Calculated properties

MACE-MPA-0+D3(BJ) (machine-learned potential) predicts that ordered BeCl₁.₅I₀.₅ [No. 8] has a heat of formation of -1.39 eV/atom. rMS-RPBEl gives Ni₈N [No. 225] (remark: doubtful: it includes the strain energy of another functional's geometry) a heat of formation of 0.14 eV/atom. SevenNet-0 (machine-learned potential) predicts that Ag₂InBr₅ [No. 63] (remark: doubtful: it relaxed to a cell whose proportions differ from the given one's by over 8%) has a heat of formation of -0.68 eV/atom. WC predicts that Mg2TaSe3 [P-3m1] (remark: doubtful: it includes the strain energy of another functional's geometry) has a heat of formation of -0.78 eV/atom. DFT (PBEsol) gives RbLi₂SbCl₆ [No. 148] a heat of formation of -1.53 eV/atom. r2SCAN meta-GGA predicts that Cd₂Mg₅S₇ [No. 160] has a heat of formation of -1.41 eV/atom. LAK gives B19 TiPt (remark: doubtful: it includes the strain energy of another functional's geometry) a heat of formation of -0.98 eV/atom. MACE-MPA-0 (machine-learned potential) gives Y₃PdIn₅ [No. 189] a heat of formation of -0.58 eV/atom. TM gives C₈H₂₄Cl₂CuN₄O₈ [No. 2] (remark: doubtful: it includes the strain energy of another functional's geometry) a heat of formation of -0.22 eV/atom. DFT-LDA predicts that GeHfS₂Te₂ [No. 164] (remark: doubtful: it includes the strain energy of another functional's geometry) has a heat of formation of -0.53 eV/atom. HSE06 hybrid DFT predicts that MgSn4N5 [Immm] has a heat of formation of 0.42 eV/atom. SCAN+rVV10 gives La₂Li₃AlGa₄ [No. 115] (remark: doubtful: it includes the strain energy of another functional's geometry) a heat of formation of -0.49 eV/atom. r2SCAN meta-GGA gives Co₂PtNiSi₄ [No. 38] a heat of formation of -0.40 eV/atom. PBEsol+D3(BJ) predicts that In₃PAsSb [No. 156] has a heat of formation of -0.06 eV/atom. r2SCAN meta-GGA gives ScAlTa₂O₈ [No. 82] a heat of formation of -3.29 eV/atom. DFT (PBEsol) gives VRhAuZn [I-4m2] a heat of formation of -0.21 eV/atom. PET-OMat-S (machine-learned potential) gives Zr₃P [No. 82] a heat of formation of -0.84 eV/atom. SevenNet-l3i5 (machine-learned potential) predicts that ScIn₂Se₄ [No. 74] has a heat of formation of -0.91 eV/atom. r²SCAN+rVV10 gives GeTeS₄ [No. 10] (remark: doubtful: it includes the strain energy of another functional's geometry) a heat of formation of -0.12 eV/atom. DFT (PBEsol) gives Zr₅S₈ [No. 166] a heat of formation of -1.71 eV/atom. DFT (PBEsol) gives LaCuAuGa₂ [No. 119] a heat of formation of -0.56 eV/atom. r2SCAN meta-GGA predicts that Zr₃Ta₄C₇ [No. 160] has a heat of formation of -0.90 eV/atom. rev-vdW-DF2 gives WMo₂S₄Se₂ [No. 156] a heat of formation of -0.86 eV/atom. DFT (PBEsol) predicts that Ti₃MoSi₂ [No. 164] has a heat of formation of -0.63 eV/atom.